We ran DFT-r2SCAN on NdFe4P12 (No. 204) and found that its mean Bader charge on neodymium atoms is 1.72 e, its mean Bader charge on iron atoms is 0.28 e and its mean Bader charge on phosphorus atoms is -0.24 e.
When V5Pd (Cmmm) is calculated with DFT-r2SCAN, the mean Bader charge on vanadium atoms is 0.29 e and the mean Bader charge on palladium atoms is -1.46 e.
When CaSn5Cl12 (C2/m) is calculated with r2SCAN+rVV10, the mean Bader charge on calcium atoms is 1.60 e, the mean Bader charge on tin atoms is 1.35 e and the mean Bader charge on chlorine atoms is -0.69 e.
We ran DFT-r2SCAN on Ni14PtSn (Amm2) and found that its mean Bader charge on nickel atoms is 0.01 e, its mean Bader charge on platinum atoms is -0.85 e and its mean Bader charge on tin atoms is 0.73 e.
When MgAu2Zn4 (No. 136) is calculated with DFT-r2SCAN, the mean Bader charge on magnesium atoms is 1.61 e, the mean Bader charge on gold atoms is -1.30 e and the mean Bader charge on zinc atoms is 0.25 e.
When Y3GeTe2 (No. 15) is calculated with r2SCAN+rVV10, the mean Bader charge on yttrium atoms is 1.70 e, the mean Bader charge on germanium atoms is -2.16 e and the mean Bader charge on tellurium atoms is -1.47 e.
We ran DFT-r2SCAN on La2Sc3Pt4 (No. 14) and found that its mean Bader charge on lanthanum atoms is 1.47 e, its mean Bader charge on scandium atoms is 1.59 e and its mean Bader charge on platinum atoms is -1.93 e.
We ran DFT-r2SCAN on Y6MgSi2Se14 (P3) and found that its mean Bader charge on yttrium atoms is 1.98 e, its mean Bader charge on magnesium atoms is 1.67 e, its mean Bader charge on silicon atoms is 2.25 e and its mean Bader charge on selenium atoms is -1.29 e.
When Ba4PtSeBr2 (P2/m) is calculated with r2SCAN+rVV10, the mean Bader charge on barium atoms is 1.30 e, the mean Bader charge on platinum atoms is -1.96 e, the mean Bader charge on selenium atoms is -1.47 e and the mean Bader charge on bromine atoms is -0.88 e.
When IrZnGa2 (No. 63) is calculated with DFT-r2SCAN, the mean Bader charge on iridium atoms is -1.20 e, the mean Bader charge on zinc atoms is 0.46 e and the mean Bader charge on gallium atoms is 0.37 e.
We ran DFT-r2SCAN on YRuP (P-62m) and found that its mean Bader charge on yttrium atoms is 1.70 e, its mean Bader charge on ruthenium atoms is -0.48 e and its mean Bader charge on phosphorus atoms is -1.22 e.
We ran r2SCAN+rVV10 on Cs2MgS2 (No. 72) and found that its mean Bader charge on cesium atoms is 0.78 e, its mean Bader charge on magnesium atoms is 1.66 e and its mean Bader charge on sulfur atoms is -1.61 e.